First-principles data

According to MS2, Cs2CdSe2O6 in #166 ((10-10)-plane biaxial strain: +1.5%) (remark: doubtful) has an orientationally averaged effective hole mass (harmonic average) of 2.223 m_e. At the PBEsol level, InGa4AlAs6 in P3m1 (-1.5% uniaxial strain along [0001], other dimensions held) (remark: doubtful: the gap is so narrow that the bands may be inverted) shows an orientationally averaged effective hole mass (harmonic average) of 0.111 m_e. At the rev-vdW-DF2 level, ordered W0.25Mo0.75Se0.5Te1.5 in #8 (uniaxial strain ∥ [010]: -1%) shows an orientationally averaged effective hole mass (harmonic average) of 2.260 m_e, a total energy per atom referenced to zero strain of 1.057 meV atom⁻¹ and a σ (uniaxial, tension positive) of -1.352 GPa. According to PBE, zircon-type hafnium(IV) silicate (uniaxial strain ∥ [100]: +3.6%) (remark: doubtful) has an orientationally averaged effective hole mass (harmonic average) of 2.381 m_e. At the PBEsol level, GaScInN3 in P3m1 shows an orientationally averaged effective hole mass (harmonic average) of 0.628 m_e. According to rev-vdW-DF2, Ba2ZrSnO6 in #225 ([001]–[110] shear strain: +1.2%) (remark: doubtful) has an orientationally averaged effective hole mass (harmonic average) of 1.214 m_e. At the AM05 level, ZnCdGaSc3O8 in #160 (remark: doubtful) shows an orientationally averaged effective hole mass (harmonic average) of 1.629 m_e. According to LDA, 2H-WSSe in P63mc has an orientationally averaged effective hole mass (harmonic average) of 0.715 m_e. According to PBE, Sr2HfSnO6 in #83 (+1.6% [100] uniaxial strain, lateral dimensions fixed) has an orientationally averaged effective hole mass (harmonic average) of 1.205 m_e, a total energy per atom referenced to zero strain of 2.486 meV atom⁻¹ and a σ (uniaxial, tension positive) of 3.760 GPa. At the MS2 level, defect chalcopyrite mercury selenogallate (uniaxial strain ∥ [001]: -1.5%) shows an orientationally averaged effective hole mass (harmonic average) of 0.271 m_e. According to r2SCAN, Ge2ZrTiO6 in P4mm has an orientationally averaged effective hole mass (harmonic average) of 0.713 m_e. According to vdW-DF-cx, Al3B5N8 in #25 (remark: doubtful) has an orientationally averaged effective hole mass (harmonic average) of 1.249 m_e. According to PBEsol, BaSrHfPbO6 in P42/mmc (remark: doubtful) has an orientationally averaged effective hole mass (harmonic average) of 1.238 m_e. At the PBEsol level, ordered Zr0.75Hf0.25O2 in #25 (remark: doubtful) shows an orientationally averaged effective hole mass (harmonic average) of 1.659 m_e. According to RPBE, SrPbTi2O6 in #123 (remark: doubtful) has an orientationally averaged effective hole mass (harmonic average) of 1.496 m_e. At the vdW-DF-C09 level, ordered SrSn0.5Ge0.5F4 in #99 (remark: doubtful) shows an orientationally averaged effective hole mass (harmonic average) of 5.834 m_e. At the r2SCAN level, KCuH2O2 in #5 (remark: doubtful) shows an orientationally averaged effective hole mass (harmonic average) of 8.574 m_e. At the WC level, strontium hafnium oxide (SrHfO3) in #160 (remark: doubtful) shows an orientationally averaged effective hole mass (harmonic average) of 1.209 m_e. At the r2SCAN level, BaCaPI in #25 shows an orientationally averaged effective hole mass (harmonic average) of 1.210 m_e. At the PBEsol level, γ-trisilicon tetranitride in #227 ((001)-plane biaxial strain: -1.2%) (remark: doubtful) shows an orientationally averaged effective hole mass (harmonic average) of 0.689 m_e. According to mBJ, InGa4AlN6 in #156 has an orientationally averaged effective hole mass (harmonic average) of 0.848 m_e. At the GLLB-SC level, ordered Zn0.5Cd0.5Se0.5Te0.5 in #25 shows an orientationally averaged effective hole mass (harmonic average) of 0.226 m_e. According to PBE+D3(BJ), ordered Bi2S1.5Te1.5 in #160 ((0001)-plane biaxial strain: +0.5%) (remark: doubtful: the gap is so narrow that the bands may be inverted) has an orientationally averaged effective hole mass (harmonic average) of 0.478 m_e. According to r2SCAN, Sr2OCl2 in Cmmm (remark: doubtful) has an orientationally averaged effective hole mass (harmonic average) of 2.252 m_e.